missing O atom near the interface of an Al₂O₃ film on GaN(0001) (0.8 Å into the amorphous Al2O3 from interface 1, the Ga face, (0001), of GaN against Al2O3, at a site bonded to 2 Al + 1 Ga) was studied in HSE (remark: one site in one model; a metastable level; this method missed its lab check; includes rebonding), where its vertical level above valence band of GaN (charge +1 to 0) equals 3.23 eV, its relaxation energy after the vertical transition (charge +1 to 0) equals 1.42 eV, its vertical level above valence band of GaN (charge 0 to +1) equals 0.21 eV, its relaxation energy after the vertical transition (charge 0 to +1) equals 1.61 eV and its mass-weighted displacement ΔQ between the charge states (+1/0) equals 6.3 amu^½ Å.
an N-vacancy defect near the interface of pseudomorphically strained Al₀.₂₅Ga₀.₇₅N on GaN(0001) (1.0 Å into the Al0.25Ga0.75N from interface 1, the Ga face, (0001), of GaN against Al0.25Ga0.75N, at a site bonded to 4 Ga) was studied in HSE (remark: one site in one model; a metastable level; this method missed its lab check), where its vertical level above valence band of GaN (charge +2 to +1) equals 1.36 eV, its relaxation energy after the vertical transition (charge +2 to +1) equals 0.94 eV, its vertical level above valence band of GaN (charge +1 to +2) equals -0.19 eV, its relaxation energy after the vertical transition (charge +1 to +2) equals 0.61 eV and its mass-weighted displacement ΔQ between the charge states (+2/+1) equals 3.6 amu^½ Å.